NH4At (P-43m), (110) surface, 6.2 Å film; HISS; calculated energy gap 3.70 eV
Ni₂Si(100) slab (P4/nmm), film 5.1 angstroms in thickness; r²SCAN; surface energy per unit area 2.06 J/m2
BaMgGe (Pnma); mBEEF; hole eff. mass (directional harmonic avg.) 0.308 m_e
IrSn₄(010) slab (Ccce), film 23.0 angstroms in thickness; HSE06 (remark: doubtful); D(E) averaged from about 0.2 eV below to about 0.2 eV above E_F 0.282 states/eV per atom
YNi₂Ga(112̄0) slab (P6₃/mmc), film 10.2 angstroms in thickness; LDA; work function φ 4.23 eV
CrPS₄ (C2/m), freestanding sheet, 1 monolayer; HSE06; magnetization M 0.50 μB per atom
Al₅As₃Sb₂ (R3m), P(As) (site 1 of 3), substituted fraction x = 1/21; r²SCAN; length of lattice vector a 4.150 Å; lattice parameter c 50.97 Å; average distance from the dopant site to its 4 nearest neighbors 2.436 Å; volume change per atom -0.305 %
Ba₅Nb₄O₁₅ (P3̄m1), Ru(Nb) (6-fold site), substituted fraction x = 1/4; PBEsol; substitution energy E_sub 6.81 eV
Cd₅S₂Se₂Te (Cm); PBEsol; hole eff. mass (directional harmonic avg.) 0.160 m_e; polycrystalline shear modulus in the Voigt-Reuss-Hill approximation 15.89 GPa; isotropic Young's modulus in the Voigt–Reuss–Hill (VRH) scheme 43.29 GPa; Poisson's ratio from the Hill-averaged bulk and shear moduli 0.362; polycrystalline longitudinal sound velocity 3.671 km s⁻¹
Zr₄ZnGa(101) slab (P4/mcc), film 8.2 angstroms in thickness; r²SCAN+SOC; work function φ 3.56 eV
La₄NP₂Bi (Cmcm), Va(La)× (next to 2 N), relative to the pure elements, supercell of 32 atoms; MACE-MPA-0 (machine-learned potential); E_form 5.15 eV
NbPd2 (I4/mmm), (110) surface, 7.1 Å film; r²SCAN+rVV10; surface energy per unit area 2.14 J/m2
RhPt₄ (I4/m); SevenNet-l3i5 (machine-learned potential); elastic tensor component C44 87.21 GPa; Poisson's ratio from the Hill-averaged bulk and shear moduli 0.379; polycrystalline longitudinal sound velocity 4.115 km s⁻¹; transverse sound velocity v_t of the polycrystalline aggregate 1.818 km s⁻¹; elastic Debye temperature θ_D 245.5 K
VPt₅Ni₆ (Immm), Va(Pt)× (site 3 of 3), cell size N_atoms = 36; PBEsol; D(E) averaged from about 0.4 eV below to about 0.4 eV above E_F 1.404 states/eV per atom
Rh₂InSn(100) slab (I4/mmm), film 8.7 angstroms in thickness; WC; surface energy per unit area 1.14 J/m2
LiIrPb₂O₆ (R3), Liᵢ×, cell size N_atoms = 30; r²SCAN; max. displacement of host atoms 1.028 Å
Pb₂SeTe(112̄0) slab (R3m), film 6.5 angstroms in thickness; PBEsol; surface energy per unit area 0.34 J/m2
Ta₁₄WMo (P4/mmm), Oᵢ×, relative to the pure elements, supercell of 32 atoms; PBEsol; E_form -3.44 eV
MgV₄S₈(001) slab (F4̄3m), film 14.6 angstroms in thickness; r²SCAN; maximum local spin moment 1.669 μ_B
Rh₂Al₅ (P6₃/mmc), Mg(Rh) (12-fold site), substituted fraction x = 1/8; PET-OMat-S (machine-learned potential); substitution energy E_sub 3.38 eV
RuIr₂Co (P4/mmm); PBEsol; lowest Γ-point phonon frequency excluding acoustic modes (imaginary reported as negative) 113.8 cm⁻¹
Au5AgZn4 (P4/mmm); PBEsol; volume 15.6 Å³/atom
TaFeB₄(112̄0) slab (P6/mmm), film 9.3 angstroms in thickness; PET-OMat-S (machine-learned potential); surface energy per unit area 2.29 J/m2
TiNi3Al6 (Amm2); MACE-MPA-0 (machine-learned potential); elastic Debye temperature θ_D 410.6 K
Ba₂AgZn₄Ge₃ (P4̄m2), Va(Ag)×, cell size N_atoms = 40; r²SCAN; D(E) averaged from about 0.4 eV below to about 0.4 eV above E_F 0.279 states/eV per atom
TiTa₂WN₄ (P3m1), Sb(Ta) (site 2 of 2), 12.5% Sb doping; rMS-RPBEl; D(E) averaged from about 0.4 eV below to about 0.4 eV above E_F 0.211 states/eV per atom
Y₈BTe₄S₃ (R3̄m), C(S), substituted fraction x = 1/6; HSE06; substitution energy E_sub 3.30 eV
Ca₂NiTe₄O₁₀Cl₂ (P1̄), Bi(Te) (4-fold site), substituted fraction x = 1/8; PBEsol; net spin magnetization integrated over the cell 3 μ_B; maximum local spin moment 1.395 μ_B
Y₃NbRu₄ (P4/mmm), Va(Y)× (14-fold site), relative to the pure elements, supercell of 32 atoms; r²SCAN+SOC (remark: doubtful: it includes the strain energy of another functional's geometry); E_form 4.54 eV
Na₂ThF₆(101̄0) slab (P321), film 15.6 angstroms in thickness; r²SCAN; surface energy per unit area 0.33 J/m2
ScNbGe(001) slab (I4/mmm), film 14.8 angstroms in thickness; r²SCAN; calculated energy gap 0.00 eV
Mg₃Pd₄Sb (R3̄m), Va(Mg)× (14-fold site), relative to the pure elements, supercell of 32 atoms; r²SCAN; E_form 2.01 eV